Simulation summary

wolframite-type MgWO4 [P2/c, monoclinic] by r2SCAN meta-GGA -> ρ_calc 6.89 g/cm³, E_compound − E_competing phases -99 meV/atom, cohesive energy (E_coh) 6.16 eV atom⁻¹; vs experiment: density 6.89 g/cm³
Ti(N3)Cl3 [Cm, monoclinic] by r2SCAN+rVV10 -> E_form -0.9 eV atom⁻¹
CaLaPb [I4/mmm, tetragonal] by DFT (PBEsol) -> ρ_calc 6.53 g/cm³, density of states at the Fermi level 0.38 per eV per atom
CuSiP2 [I-42d, tetragonal] by r2SCAN meta-GGA -> r2SCAN resistivity of a square wire of width 8 nm at 300 K 55.7 μΩ-cm